PBEsol gives Mn incorporated on the Zn sublattice in ordered Cd0.5Zn0.5Te [P-4m2, tetragonal] (site fraction 1/8) a total magnetic moment per cell of 5 μ_B and a maximum spin magnetic moment on a single atom of 4.253 μ_B.
HSE06 gives Cd incorporated on the In sublattice (next to 1 Cl and 5 I) in ordered InCl0.25I0.75 [Cmmm, orthorhombic] (site fraction 1/16) a total magnetic moment per cell of 1 μ_B and a maximum spin magnetic moment on a single atom of 0.349 μ_B.
PBEsol gives a neutral Ga vacancy (site 2 of 3) in Ga2AlN3 [P-4m2] (48-atom cell) a total magnetic moment per cell of 1 μ_B and a maximum spin magnetic moment on a single atom of 0.195 μ_B.
PBEsol predicts that a neutral B vacancy in CoGaB2O6 [R-3] (40-atom cell) has a total magnetic moment per cell of 3 μ_B and a maximum spin magnetic moment on a single atom of 0.437 μ_B.
HSE06 gives Pb substituting for Ga in In3GaSe4 [P3m1] (1 in 4) (remark: doubtful) a total magnetic moment per cell of 0.467 μ_B and a maximum spin magnetic moment on a single atom of 0.072 μ_B.
PBEsol predicts that Cr incorporated on the Ge sublattice in GeCu2O4 [C2/c, monoclinic] (site fraction 1/4) (remark: doubtful: it relaxed to a cell whose proportions differ from the given one's by over 8%) has a total magnetic moment per cell of 0.001 μ_B and a maximum spin magnetic moment on a single atom of 0.440 μ_B.
HSE06 gives a neutral As vacancy (site 4 of 5) in In8P3As5 [P3m1] (48-atom cell) (remark: doubtful) a total magnetic moment per cell of 1 μ_B.
rVV10 gives vanadium incorporated on the Ge sublattice in GeAs2Te4 [R-3m, rhombohedral] (site fraction 1/4) a total magnetic moment per cell of 3 μ_B and a maximum spin magnetic moment on a single atom of 2.506 μ_B.
r2SCAN gives Ti incorporated on the Cr sublattice in Rb2NaCrCl6 [Fm-3m, cubic] (site fraction 1/4) a total magnetic moment per cell of 9.999 μ_B and a maximum spin magnetic moment on a single atom of 2.955 μ_B.
r2SCAN+D3(BJ)-ATM gives P incorporated on the S sublattice (site 3 of 3) in In7GaSe5S3 [P3m1, trigonal] (site fraction 1/12) a total magnetic moment per cell of 0.996 μ_B and a maximum spin magnetic moment on a single atom of 0.285 μ_B.
r2SCAN gives neutral Nb on the Sc site in Sc2AlNbO7 [Cm, monoclinic] (33-site supercell) a total magnetic moment per cell of 2 μ_B and a maximum spin magnetic moment on a single atom of 1.009 μ_B.
r2SCAN+D3(BJ)-ATM gives a neutral Br monovacancy (1-fold site) in VS2N3Br2 [P-1, triclinic] (32-site supercell) a total magnetic moment per cell of 1 μ_B and a maximum spin magnetic moment on a single atom of 0.895 μ_B.
r2SCAN predicts that a neutral Te monovacancy in a sheet of Cr2PdTe6 (36-site supercell) (remark: doubtful: the moment doesn't fit the electron count, so bands are partly filled on this k-mesh) has a total magnetic moment per cell of 21.33 μ_B and a maximum spin magnetic moment on a single atom of 3.219 μ_B.
r2SCAN+rVV10 predicts that Ti substituting for Sc in ScAlO3 perovskite [Pnma] (1 in 8) has a total magnetic moment per cell of 1 μ_B and a maximum spin magnetic moment on a single atom of 0.799 μ_B.
PBEsol+D3(BJ) predicts that Na incorporated on the Mg sublattice in wurtzite magnesium telluride (site fraction 1/18) (remark: doubtful: the moment doesn't fit the electron count, so bands are partly filled on this k-mesh) has a total magnetic moment per cell of 0.878 μ_B and a maximum spin magnetic moment on a single atom of 0.078 μ_B.
PBEsol predicts that the neutral Mn self-interstitial in NaMnBi [P4/nmm, tetragonal] (24-site supercell) (remark: doubtful: the moment doesn't fit the electron count, so bands are partly filled on this k-mesh) has a total magnetic moment per cell of 3.324 μ_B and a maximum spin magnetic moment on a single atom of 3.807 μ_B.
mTASK gives a neutral In-on-Sb antisite in Sr2InSbO6 [P21/c] (40-atom cell) a total magnetic moment per cell of 2 μ_B and a maximum spin magnetic moment on a single atom of 0.225 μ_B.
TASK gives Ni incorporated on the W sublattice in strontium tungstate [C2/c, monoclinic] (site fraction 1/4) a total magnetic moment per cell of 4.011 μ_B and a maximum spin magnetic moment on a single atom of 1.584 μ_B.
LDA predicts that Ag incorporated on the Mg sublattice (site 3 of 4) in Mg4Zn3O7 [R3m, rhombohedral] (8.33% Ag-doped) has a total magnetic moment per cell of 1 μ_B and a maximum spin magnetic moment on a single atom of 0.376 μ_B.
r2SCAN gives a neutral As monovacancy in SrAuAs [P63/mmc, hexagonal] (24-site supercell) (remark: doubtful) a total magnetic moment per cell of 0.334 μ_B and a maximum spin magnetic moment on a single atom of 0.016 μ_B.
r2SCAN+rVV10 gives Mn substituting for Nb (site 1 of 2) in Nb3Ni5Sb5 [P1] (1 in 6) (remark: doubtful: the moment doesn't fit the electron count, so bands are partly filled on this k-mesh) a total magnetic moment per cell of 2.112 μ_B and a maximum spin magnetic moment on a single atom of 3.783 μ_B.
PBEsol predicts that a neutral Tl monovacancy in MgTlF3 fluoroperovskite (40-site supercell) (remark: doubtful) has a total magnetic moment per cell of 0.390 μ_B and a maximum spin magnetic moment on a single atom of 0.048 μ_B.
mBEEF gives Cd substituting for V in MgV2O5 [Cmcm] (12.5% Cd) a total magnetic moment per cell of 5 μ_B and a maximum spin magnetic moment on a single atom of 1.035 μ_B.
GAM predicts that a neutral K monovacancy in potassium tantalum oxide [C2/m, monoclinic] (30-site supercell) has a total magnetic moment per cell of 1 μ_B and a maximum spin magnetic moment on a single atom of 0.445 μ_B.